## rock-salt LiCl (space group Fm-3m), (110) surface, 9.1 Å film
DFT-PBE results
calculated band gap: 5.04 eV
experimental value: bulk LiCl (NaCl structure, Fm-3m): band gap = 9.5 eV (approximate value)

## S$_2$Se$_3$Te$_3$Ti$_4$ (space group P3m1), antimony on the titanium site (next to 3 S and 3 Se), with 25% antimony
r²SCAN+rVV10 results
density of states within about 0.4 eV of the Fermi level: 0.501 states/eV per atom

## 3R-CaSi$_2$(10$\bar{1}$1) surface (space group R$\bar{3}$m), slab thickness = 16.1 Å
PET-OMat-S (machine-learned potential) results
surface energy: 0.90 J/m²

## Ga2Al2N3P (space group P3m1), (11-20) surface, 5.0 Å film
DFT (LDA) results
ionization potential: 5.41 eV